r²SCAN gives Cu1 Ga3 Ir4 Y2 (P4̄m2) a reflectivity at 450 nm of 52 %, a reflectivity at 550 nm of 55 %, a reflectivity at 633 nm of 56 % and a reflectivity at 650 nm of 57 %.

r2SCAN+rVV10 predicts that Ge1 In1 Sn2 Te4 (P2/m) has a reflectivity at 450 nm of 70 %, a reflectivity at 550 nm of 70 %, a reflectivity at 633 nm of 71 % and a reflectivity at 650 nm of 70 %.

r²SCAN gives Cu3 Ni1 Ti2 (Fddd) a reflectivity at 450 nm of 57 %, a reflectivity at 550 nm of 54 %, a reflectivity at 633 nm of 52 % and a reflectivity at 650 nm of 53 %.

r²SCAN predicts that Mg4RhAu (C2/m) has a reflectivity at 450 nm of 58 %, a reflectivity at 550 nm of 58 %, a reflectivity at 633 nm of 57 % and a reflectivity at 650 nm of 58 %.

r²SCAN gives Ca4 Pt2 Zn3 (C2/m) a reflectivity at 450 nm of 53 %, a reflectivity at 550 nm of 65 %, a reflectivity at 633 nm of 64 % and a reflectivity at 650 nm of 64 %.

r²SCAN gives Mg1 N4 Zr3 (I4/mmm) a reflectivity at 450 nm of 16 %, a reflectivity at 550 nm of 58 %, a reflectivity at 633 nm of 72 % and a reflectivity at 650 nm of 73 %.

r²SCAN predicts that MgPd2Sb (P4/mmm) has a reflectivity at 450 nm of 44 %, a reflectivity at 550 nm of 48 %, a reflectivity at 633 nm of 58 % and a reflectivity at 650 nm of 60 %.

r²SCAN predicts that Sc5ZrN6 (C2/m) has a reflectivity at 450 nm of 29 %, a reflectivity at 550 nm of 19 %, a reflectivity at 633 nm of 11 % and a reflectivity at 650 nm of 10 %.

r²SCAN gives Ca1 Ge1 Ir1 (Pnma) a reflectivity at 450 nm of 38 %, a reflectivity at 550 nm of 47 %, a reflectivity at 633 nm of 47 % and a reflectivity at 650 nm of 47 %.

r²SCAN gives Cu2 La1 Pt1 (R3m) a reflectivity at 450 nm of 49 %, a reflectivity at 550 nm of 53 %, a reflectivity at 633 nm of 58 % and a reflectivity at 650 nm of 58 %.

r²SCAN predicts that La2ScAg (Imm2) has a reflectivity at 450 nm of 62 %, a reflectivity at 550 nm of 61 %, a reflectivity at 633 nm of 63 % and a reflectivity at 650 nm of 63 %.

r²SCAN predicts that YGa2Al2 (I4/mmm) has a reflectivity at 450 nm of 57 %, a reflectivity at 550 nm of 58 %, a reflectivity at 633 nm of 62 % and a reflectivity at 650 nm of 63 %.

r²SCAN gives Ga1 Si2 V5 (I4/mcm) a reflectivity at 450 nm of 51 %, a reflectivity at 550 nm of 52 %, a reflectivity at 633 nm of 54 % and a reflectivity at 650 nm of 54 %.

r²SCAN predicts that Ag1 Au7 Ga3 (C2/m) has a reflectivity at 450 nm of 68 %, a reflectivity at 550 nm of 74 %, a reflectivity at 633 nm of 77 % and a reflectivity at 650 nm of 77 %.

r²SCAN gives Yb2 Zn17 (R3̄m) a reflectivity at 450 nm of 69 %, a reflectivity at 550 nm of 63 %, a reflectivity at 633 nm of 61 % and a reflectivity at 650 nm of 62 %.

r²SCAN predicts that Mn1 Mo2 Ta3 (Cmmm) has a reflectivity at 450 nm of 55 %, a reflectivity at 550 nm of 54 %, a reflectivity at 633 nm of 53 % and a reflectivity at 650 nm of 54 %.